DFT results

[PBEsol ΔSCF on r²SCAN+rVV10 geometries] Ru(0001), with a quarter layer of O in hcp hollows (2×2), surface Ru atom (bonded to 9 Ru, and to N and Si of the adsorbate; 1.2 Å below the adsorbate-free surface's top heavy atom) beside reacted SiH2(NEt2)2 (split into C8H20N2Si (on O and Ru) and 2 × H (on Ru)), coverage 0.57 per nm² (remark: its lab check passed, but had no case like this; other products may be lower): BE(Ru 3d5/2) relative to the Fermi edge with single-line experimental calibration = 279.90 eV, binding energy offset of the ruthenium 3d5/2 photoemission peak from the substrate's own peak = -0.09 eV